Calculations on orthorhombic O3Sr in #41 with HSE06 hybrid DFT yield a bulk modulus in HSE06 of 64 GPa, a shear modulus in HSE06 of 19 GPa and a Young's modulus in HSE06 of 52 GPa.

Calculations on trigonal InNTiZr in #164 with HSE06 hybrid DFT yield a bulk modulus in HSE06 of 147 GPa, a shear modulus in HSE06 of 99 GPa and a Young's modulus in HSE06 of 243 GPa.